DFT results

Task: estimate the r²SCAN result for I_Cl in AcClS (space group F-43m) (substituted fraction x = 1/16).
Answer: lattice parameter a 7.092 angstrom, mean dopant–neighbour distance over the 4 closest atoms 3.239 angstrom and per-atom volume change ΔV/V_0 1.370 %

Q: What does r²SCAN give for CoNi3Sn6Y (space group Cm)?
A: The density of states N(E) averaged over approximately E_F ± 0.4 eV is 0.536 states/eV per atom and the mixing energy relative to YCo4Sn6 and YNi4Sn6 in the I-42m structure is 3.705 meV/atom.

Q: What does r²SCAN give for a (11-20) surface slab of AuBaGa2 (thickness: approx. 9 Å, indexing: ordered cell, substitution: Cd for outermost Ga)?
A: The density of states N(E) averaged over approximately E_F ± 0.2 eV is 0.609 states/eV per atom.

Task: estimate the r²SCAN result for Y3RhO7 (space group C2221) (remark: doubtful: it includes the strain energy of another functional's geometry).
Answer: formation energy per atom -2.95 eV per atom

Q: What does HSE06 give for the (10-10) surface of BiSn3Te4 (space group R-3m) (5.3 Å thin film) (remark: doubtful: it includes the strain energy of another functional's geometry)?
A: The surface energy σ is 0.13 J/m2.

Q: What does r²SCAN give for Al2GaInP2Sb2 (space group Cm)?
A: The calculated E_gap is 0.34 eV.

Task: estimate the HSE06 result for a neutral Bi vacancy in BaAgBi (space group P-6m2) (24-atom cell, from the pure elements) (remark: doubtful: it includes the strain energy of another functional's geometry).
Answer: E_form 2.84 eV

Task: estimate the r²SCAN result for HfTe3Ti (space group P2_1/m).
Answer: average volume per atom 26.9 Å^3/atom

Task: estimate the PBEsol result for the (110) surface of Co4Rh (space group I4/mmm) (3.6 Å thin film).
Answer: work function 4.82 eV

Task: estimate the HISS+SOC result for the (11-20) surface of In2O6SnSr (space group R-3) (5.5 Å thin film).
Answer: ionisation energy 7.63 eV

Q: What does PBEsol give for Rh3Cu (space group P-6m2)?
A: The density of states N(E) averaged over approximately E_F ± 0.2 eV is 1.447 states/eV per atom, the ⟨v_F⟩ is 3.169 10⁵ m/s, the isotropic shear modulus μ (Hill approximation) is 104.7 GPa, the modulus of elasticity (Hill average) is 276.2 GPa, the elastic constant C11 is 436.2 GPa and the elastic constant C12 is 171.9 GPa.

Task: estimate the PET-OMAD-S (machine-learned potential) result for a neutral Si vacancy in Ti3Ni4Ge2Si2 (space group C2/m) (33-atom cell, from the pure elements).
Answer: E_form 3.01 eV

Task: estimate the LDA result for a sheet of 1T-CrTe2 (space group P-3m1) (2 layers).
Answer: work function 5.27 eV

Q: What does rVV10 give for v_S^× (site 6 of 6) in HfS3SnTe (space group Cm) (24-atom host supercell, chemical potentials taken from the elemental phases)?
A: The E_form is 4.36 eV.

Q: What does PBEsol give for Ag4Zn2TiGeSe8 (space group C2)?
A: The formation energy per atom is -0.40 eV per atom.

Task: estimate the r2SCAN+SOC result for W substituting for As in Ag3AsO4 (space group P-43n) (1 in 4).
Answer: density of states N(E) averaged over approximately E_F ± 0.4 eV 0.052 states/eV per atom

Task: estimate the EAM (force field) result for Au8Ni (space group I4/mmm).
Answer: lowest ω_opt(Γ) (< 0 if imaginary) 60.58 cm-1

Q: What does HSE06 give for the (010) surface of C6NbSc3Ta2 (space group C2/m) (9.5 Å thin film)?
A: The calculated E_gap is 0.00 eV.

Q: What does HSEsol give for v_O^× in NpOSe (space group P4/nmm) (24-atom simulation cell)?
A: The net spin magnetic moment per cell is 26 μ_B and the maximum site-projected spin moment is 2.791 μ_B.

Task: estimate the r²SCAN result for a (110) surface slab of MnRhZr2 (roughly 11 Å in thickness, outermost Mn sites occupied by Ni).
Answer: calculated E_gap 0.00 eV

Q: What does r²SCAN give for the (11-20) surface of Co2Cu4NiPt (space group P3m1) (5.1 Å thin film)?
A: The density of states N(E) averaged over approximately E_F ± 0.2 eV is 0.597 states/eV per atom, the spin polarization near the Fermi level is -41.32 % and the maximum site-projected spin moment is 2.097 μ_B.

Q: What does HISS give for Mo2NbTaW4 (space group P-4m2)?
A: The density of states N(E) averaged over approximately E_F ± 0.4 eV is 0.344 states/eV per atom.

Task: estimate the PBEsol result for a neutral Ru-on-Ni antisite (site 1 of 2) in Y4RuNi3 (space group P4/mmm) (32-atom cell, from the pure elements).
Answer: E_form 0.14 eV

Task: estimate the r2SCAN+rVV10 result for IrSn (space group P-3m1).
Answer: density of states N(E) averaged over approximately E_F ± 0.4 eV 0.378 states/eV per atom